CaY2ZrO6 (space group R3) by r²SCAN => C15 6.7 GPa